Q: What does mBJ give for SrAl2SnO6 [R32, #155]?
A: The harmonic mean of the directional hole effective masses is 2.300 mₑ.

Task: estimate the PET-OMat-S (machine-learned potential) result for Ta2Ir5Co [Amm2, #38] (+0.5% equibiaxial strain in (001)).
Answer: atomic volume 14.8 Å³ per atom

Task: estimate the DFT (r2SCAN) result for wurtz-stannite CZGeSe (+1.6% equibiaxial strain in (100)).
Answer: strain energy 4.081 meV atom⁻¹ and mean in-plane stress σ∥ (positive = tensile) 1.956 GPa

Task: estimate the optB88-vdW result for Sr2AgCuS2F2 [P-4m2, #115].
Answer: electron effective mass m* 0.34 mₑ